| Compound | Space group | Case | Functional | Remark | Result |
|---|---|---|---|---|---|
| AgSbSe | Pnma | (010) surface, 4.3 Å film | MS-B86bl | - | electron affinity 4.44 eV |
| Ti2Ru3IrAl2 | #123 | cobalt at the ruthenium position (CoRu) (next to 4 Al and 4 Ti), 1/12 substitution | N12 | - | density of states within about 0.4 eV of the Fermi level 0.309 states/eV per atom |
| Mg2Zn2SiGeO8 | #8 | - | HSE03 | - | computed band gap 3.65 eV |
| Np2Pt2In | #127 | - | r²SCAN | not the ground state | density of states within about 0.4 eV of the Fermi level 0.954 states/eV per atom; spin polarisation near the Fermi level 43.29 %; largest spin moment on one atom 3.515 μB |
| CsBrClF | #186 | - | DD-PBE0 | - | computed band gap 6.78 eV |
| CdCN2 | R-3m | (11-20) surface, 8.8 Å film | GAM | - | ionization energy 4.89 eV |
| Hf4Ni3P8 | #115 | selenium at the phosphorus position (SeP) (site 3 of 4), 12.5% Se-doped | r²SCAN | - | density of states within about 0.4 eV of the Fermi level 0.369 states/eV per atom |
| bcc gold | - | nickel substitutional (NiAu), 6.25% Ni-doped | HSE | - | density of states within about 0.4 eV of the Fermi level 0.295 states/eV per atom |